formula & space group & system & theory & remark & result & experimental value \\
\hline
Ge2SbGaTe5 & P3m1 & neutral Te-on-Ga antisite, 36-atom cell, from the pure elements & LDA & doubtful: it includes the strain energy of another functional's geometry & formation energy 0.46 eV & - \\
Hf3NbN4 & C2/m & (100) surface, 10.4 Å film & PBE & - & mean distance to the nearest neighbour 2.154 Å; distance between the film's outermost nuclei 9.850 Å; shortest distance between two atoms 1.988 Å & - \\
ordered W0.5Mo0.5Se2 & #51 & 2D form, N = 2 layers & PBE+D3(BJ) & - & ionization potential 5.00 eV & - \\
TiSSe & P3m1 & - & LDA & - & volume 19.1 Å³ per atom & - \\
ZrNb2 & Fmmm & (010) surface, 14.8 Å film & PBEsol & doubtful: it includes the strain energy of another functional's geometry & surface energy 1.93 J/m² & - \\
GaAlS3 & R-3 & Si substituting for Ga, 12.5% Si & PBEsol & - & lattice constant a 6.064 Å; lattice constant c 16.46 Å; mean distance from the doped site to its 6 nearest neighbours 2.402 Å; change in volume per atom -0.132 % & - \\
B2PSb & #156 & - & SevenNet-l3i5 (machine-learned potential) & - & volume 14.5 Å³ per atom & - \\
zinc-blende SiGe & F-43m & P substituting for Ge, 1 in 16 & revPBE & doubtful: it includes the strain energy of another functional's geometry & substitution energy 0.59 eV & - \\
HfWO4 & - & (010) film, about 10 Å thick ({110} on the underlying tetragonal axes), with S for the outermost O & r²SCAN & - & work function 4.34 eV & - \\
CdIn4As4S & R3m & (11-20) surface, 8.7 Å film & HSE06 & - & calculated band gap 1.46 eV & - \\
MgO & F-43m & In substituting for Mg, 1 in 16 & PBE & - & calculated widest gap near the Fermi level 2.742 eV; calculated gap between filled and empty levels 0.000 eV & undoped MgO (phase not stated): band gap = 7.8 eV (bulk value, approximate) \\
TaW2Ge2Si4 & #8 & (010) face, d_slab = 4.6 Å & PBEsol & - & work function 4.58 eV & - \\
silver & #166 & - & PBEsol & - & density of states within about 0.2 eV of the Fermi level 0.274 states/eV per atom; mean Fermi velocity 13.18 10⁵ m/s & - \\
copper(II) selenide & #129 & - & LDA (VWN) & - & calculated band gap 0.00 eV & - \\
Sc2GaN3 & #164 & cadmium on the gallium site, sublattice concentration 1/4 & HSE06 & doubtful & net spin moment of the cell 0.250 μB; largest spin moment on one atom 0.028 μB & - \\
CsCl-type cobalt monosilicide & - & - & LDA & - & net magnetic moment 0.15 μB per atom & - \\